{"compound": "AgCd₂GaS₄", "space_group": "Pmn2₁", "system": "substitutional Cu impurity at the Cd site, 1 in 8", "method": "r2SCAN+D4", "net spin magnetic moment per cell [Bohr magnetons]": 1, "highest spin magnetic moment among all atomic sites [Bohr magnetons]": 0.333}
{"compound": "La₂PdCu₃", "space_group": "Fmmm", "system": "neutral Pd antisite on the La site (next to 8 Cu and 4 Pd), 36-atom cell, from the pure elements", "method": "BEEF-vdW", "remark": "doubtful: it includes the strain energy of another functional's geometry", "formation enthalpy [eV]": 1.77}
{"compound": "PbCl2-type europium(II) chloride", "system": "(010) surface plane, 4.4 Å film", "method": "r2SCAN meta-GGA", "highest spin magnetic moment among all atomic sites [Bohr magnetons]": 6.923}
{"compound": "H2NiSeO5", "space_group": "C2/c", "system": "neutral H vacancy, 36-atom cell", "method": "DFT (PBEsol)", "net spin magnetic moment per cell [Bohr magnetons]": 7.002, "highest spin magnetic moment among all atomic sites [Bohr magnetons]": 1.549}